{"formula": "(0001)-oriented shandite-type Pd₃Pb₂S₂ surface", "xc": "RPBE", "DFT-RPBE adsorption energy E_ads of O [eV]": 1.70, "ΔE_ads(CO) at the RPBE level [eV]": -0.18, "O adsorption energy minus CO adsorption energy (RPBE) [eV]": 1.87}
{"formula": "(1 1 0)-oriented NiZn₂ surface", "sg": "C2/m, No. 12", "xc": "RPBE", "remark": "relaxed again to a volume 8% larger than its try's", "DFT-RPBE adsorption energy E_ads of O [eV]": 0.45, "ΔE_ads(CO) at the RPBE level [eV]": -1.10, "O adsorption energy minus CO adsorption energy (RPBE) [eV]": 1.55}
{"formula": "(0 1 0)-oriented Na₂PtCuSn₂ surface", "sg": "Cccm, No. 66", "xc": "RPBE", "DFT-RPBE adsorption energy E_ads of O [eV]": 0.08, "ΔE_ads(CO) at the RPBE level [eV]": -0.25, "O adsorption energy minus CO adsorption energy (RPBE) [eV]": 0.33}
{"formula": "(1 1 0)-oriented Heusler Rh₂MnGe surface", "xc": "RPBE", "DFT-RPBE adsorption energy E_ads of O [eV]": 0.59, "ΔE_ads(CO) at the RPBE level [eV]": -1.49, "O adsorption energy minus CO adsorption energy (RPBE) [eV]": 2.08}
{"formula": "(011̄2)-oriented NiAlO₂ surface", "sg": "R3̄m, No. 166", "xc": "RPBE", "remark": "relaxed again to a volume 10% larger than its try's", "DFT-RPBE adsorption energy E_ads of O [eV]": 1.56, "ΔE_ads(CO) at the RPBE level [eV]": -0.82, "O adsorption energy minus CO adsorption energy (RPBE) [eV]": 2.38}
{"formula": "(0 0 1)-oriented WRu₂Os surface", "sg": "Cmcm, No. 63", "xc": "RPBE", "DFT-RPBE adsorption energy E_ads of O [eV]": -0.84, "DFT-RPBE adsorption energy E_ads of N [eV]": -1.22, "RPBE adsorption energy difference E_ads(N) − E_ads(O) [eV]": -0.38}
{"formula": "FeNi15Cu4", "sg": "P4/n", "case": "(001) surface", "xc": "RPBE", "DFT-RPBE adsorption energy E_ads of O [eV]": 0.34, "ΔE_ads(CO) at the RPBE level [eV]": -1.08, "O adsorption energy minus CO adsorption energy (RPBE) [eV]": 1.42}
{"formula": "(0 0 1)-oriented MgNi₂₈In₈Ga₃N₈ surface", "sg": "Pm, No. 6", "xc": "RPBE", "DFT-RPBE adsorption energy E_ads of O [eV]": 0.89, "ΔE_ads(CO) at the RPBE level [eV]": -1.25, "O adsorption energy minus CO adsorption energy (RPBE) [eV]": 2.14}
{"formula": "(0001)-oriented Pt₃Hg₂Bi₂ surface", "sg": "R3̄m, No. 166", "xc": "RPBE", "remark": "relaxed again to a volume 8% larger than its try's", "DFT-RPBE adsorption energy E_ads of O [eV]": 1.92, "ΔE_ads(OOH) at the RPBE level [eV]": 3.84, "O adsorption energy minus OOH adsorption energy (RPBE) [eV]": -1.91}
{"formula": "(1 1 2)-oriented Co₆GeSi surface", "sg": "P4/mmm, No. 123", "xc": "RPBE", "DFT-RPBE adsorption energy E_ads of O [eV]": 0.01}
{"formula": "Ca₅Pt₂", "sg": "C2/c, No. 15", "xc": "RPBE", "DFT-RPBE adsorption energy E_ads of O [eV]": -2.15, "ΔE_ads(OH) at the RPBE level [eV]": -2.08, "O adsorption energy minus OH adsorption energy (RPBE) [eV]": -0.07}
{"formula": "Sc₃HfP₄", "sg": "Cmmm, No. 65", "case": "slab: large", "xc": "RPBE", "DFT-RPBE adsorption energy E_ads of O [eV]": 0.39}